Calculated properties

Crystal	Symmetry	System	Method	Remark	net magnetic moment μ [μB/atom]	experimental value
MoV2TiO6	R3	+2.4% biaxial strain in the (11-20) plane	DFT-PBEsol	-	0.21	-
Fe8B3C	P422	-	DFT-PBEsol	-	1.11	-
hexagonal Mn3Ge	-	-2.25% uniaxial strain along [0001]	DFT-PBEsol	-	1.07	unstrained Mn3Ge (D0_22, I4/mmm): saturation moment per atom = 0.23 μB (298 K, composition Mn3.4Ge)
LiNi5	P4/mmm	-	PBEsol+SOC	-	0.45	-
MoSnO4	I4_1md	-	PBEsol+SOC	not the ground state	0.32	-
Nb3Fe3Ni3In2Ga	Imm2	-	DFT (LDA)	-	0.34	-
ErAgS2	R-3m	on the lattice of KErS2	WC	-	0.74	-
CrHfAs2	P-3m1	-2% biaxial strain in the (0001) plane	DFT-PBEsol	-	0.00	-